Computed values

The band of the rock of NH2 bonded to two Hf (2 modes per cell) at the reacting site after the step N-H* + HfCl4 → N-HfCl3* + HCl on monoclinic HfO2(001) surface after amination, with 3.8 bridging NH2 per nm² and 3.8 bridging OH per nm² (A_cell = 1.1 nm²) was studied in DFT-PBEsol (remark: such values missed their lab check in r2SCAN+rVV10; the product may have lower forms; less sure, as it couples to atoms that were held), where its intensity-weighted band center in the harmonic approximation equals 561 cm-1.
The band of the Si-O stretch of OH bonded to Si (mixed with the bend of OH bonded to Si; motion of the slab's own bonds; the highest in wavenumber of 3 such; one mode per cell) at the reacting site after the step (O)2Hf(NEtMe)2* + H2O → (O)2Hf(NEtMe)(OH)* + HNEtMe (earlier: Hf(NEtMe)4 binds at O-H and loses NEtMe as HNEtMe, then the grafted group loses NEtMe as HNEtMe to another O-H) on amorphous SiO2 with a surface OH density of 4.1 nm⁻² (A_cell = 1.5 nm²) was studied in rev-vdW-DF2 (remark: such values missed their lab check in r2SCAN+rVV10; one small patch, and a learned potential made the glass; the product may have lower forms), where its harmonic frequency equals 1027 cm-1.
The band of the O-H stretch of weakly hydrogen-bonded OH bonded to two Al (the higher in wavenumber of 2 such; one mode per cell) at the reacting site before the step O-SiMe3* + AlMe3 → O-AlMe2* + SiMe4 (earlier: SiMe3(NMe2) binds at O-H and loses NMe2 as HNMe2) on hydroxylated α-Al2O3(0001), with 15.3 bridging OH per nm² (1.4 nm² cell) was studied in DFT-PBEsol (remark: such values missed their lab check in r2SCAN+rVV10), where its harmonic frequency equals 3744 cm-1.
The band of the Si-H stretch of SiH2 bonded to C and Ge (2 modes per cell) at the reacting site after the step SiH3CH3(g) → SiH2CH3* + H* (at two bonded surface atoms (bare Ge and bare Ge)) on otherwise H-covered Si(110) (1.3 nm² cell) was studied in r2SCAN+rVV10 (remark: the product may have lower forms), where its intensity-weighted band center in the harmonic approximation equals 2210 cm-1, its anharmonic frequency (Morse estimate) equals 2133 cm-1 and its harmonic wavenumber after deuteration (H → D) equals 1590 cm-1.
The band of the umbrella of CH3 bonded to C (one mode per cell) at the reacting site before the step O-H* + O-ZnEt* → (O)2Zn* + C2H6 (earlier: ZnEt2 binds at O-H and loses Et as C2H6) on amorphous InGaZnO4 with a surface OH density of 6.9 nm⁻² (A_cell = 1.2 nm²) was studied in r2SCAN+rVV10 (remark: such values missed their lab check in r2SCAN+rVV10; one small patch, and a learned potential made the glass), where its harmonic frequency equals 1393 cm-1.
Within rev-vdW-DF2, the band of the bend of OH bonded to three La (the 3rd highest in wavenumber of 4 such; 3 modes per cell) at the reacting site after the step O-H* + O-HfCl3* → (O)2HfCl2* + HCl (earlier: HfCl4 binds at O-H and loses Cl as HCl) on hydroxylated hexagonal La2O3(0001), with 10.0 OH per nm² (1.2 nm² cell) (remark: such values missed their lab check in r2SCAN+rVV10; one of several forms of this termination; the product may have lower forms; less sure, as it couples to atoms that were held) is found to have an intensity-weighted band center in the harmonic approximation of 513 cm-1.
Within RPBE at r2SCAN's lattice, the As–C complex (As_C–C_i) in cubic diamond (C) (charge +2, C1 but nearly Cs symmetry, local vibrational mode: the highest of 3 found about its light atoms, mainly a stretch of C-C) is found to have a harmonic vibrational frequency of 1835 cm-1.
Within rev-vdW-DF2, the band of the rock of NH2 bonded to Si (mixed with the antisymmetric Si-N stretch of NH bonded to two Si; 2 modes per cell) at the reacting site before the step N-H* + SiH3(NiPr2) → N-SiH3* + HNiPr2 on β-Si3N4(0001) with 6.0 NH2 and 6.0 NH per nm² (1.5 nm² cell) (remark: such values missed their lab check in r2SCAN+rVV10; less sure, as it couples to atoms that were held) is found to have an intensity-weighted band center in the harmonic approximation of 872 cm-1.
Within DFT-r2SCAN, the P–Ga complex (P_N–Ga_i) in hexagonal GaN (charge +1, C1 symmetry, further mode above the host's phonon bands: the only one, largest on an N with 5 Ga as neighbours) is found to have a harmonic vibrational frequency of 798 cm-1.
The band of the B-Cl stretch of Cl bonded to B and two Mo (mixed with the Mo-B stretch of B bonded to two Cl and three Mo; B-Cl stretch of Cl bonded to B and Mo; one mode per cell) at the reacting site after the step BCl3 → BCl2* + Cl* on bare Mo(110) surface (A_cell = 1.1 nm²) was studied in r2SCAN+rVV10 (remark: such values missed their lab check in r2SCAN+rVV10; the product may have lower forms), where its harmonic frequency equals 537 cm-1.
The P–vacancy complex (P_In–V_In) in zinc-blende InP (F-43m) (charge -1, Cs symmetry, local vibrational mode: the 2nd highest of 10 found about its light atoms) was studied in RPBE at r2SCAN's lattice (remark: further local modes may be missing), where its harmonic wavenumber for a supercell of 64 lattice sites with single-k-point sampling equals 365 cm-1.
Si on Al's site next to a vacancy of Al in wurtzite AlN (P63mc) (charge +1, C1 symmetry, local vibrational mode: the only one, mainly a stretch of N-Si) was studied in HSE06 at r2SCAN's lattice (remark: the ground state's spin is unsure; may lie within the host's longitudinal optical band), where its harmonic vibrational frequency equals 939 cm-1.